Q: What does r2SCAN give for Hg4PbS5 in Imm2, no. 44?
A: The formation energy from the elements is -0.26 eV per atom.

Q: What does WC give for CuHfSc4 in P4/mmm, no. 123?
A: The formation energy from the elements is -0.06 eV per atom.